Within r2SCAN meta-GGA, an O atom (bonded to 3 In and 1 Zn; 3.48 Å from the defect) at an O vacancy (charge 0; the missing O was bonded to 3 In; nearest metals In at 1.6 Å, In at 2.0 Å, In at 2.4 Å, Zn at 3.1 Å and In at 3.5 Å) in amorphous In-Zn-O with In:Zn = 2:1 (remark: not checked against measurements; a learned potential made the glass; with the core hole its sign may differ) is found to have an initial-state O 1s binding energy relative to the average for oxygen in the defect-free film of 0.33 eV and a defect-induced initial-state shift in the O 1s binding energy of the same atom of 0.21 eV.